vdW-DF-cx run on FeAl (space group Pm-3m), Ru_Al defect, 1-in-16 replacement (remark: doubtful) finished: net spin moment of the cell = 9.731 μB
BEEF-vdW run on SrMg2InSn (space group I4mm), (100) face, 4.7 Å thin film (remark: doubtful: it includes the strain energy of another functional's geometry) finished: surface energy = 0.73 J/m²
HSE06 hybrid DFT run on ordered InAs0.4Sb0.6 (space group Cm), (010) face, 4.5 Å thin film (remark: doubtful: it includes the strain energy of another functional's geometry) finished: surface energy = 0.36 J/m²
r2SCAN meta-GGA run on Au3Cu2Zn3 (space group P-62m), (10-10) surface, 12.1 Å film finished: surface energy = 1.09 J/m²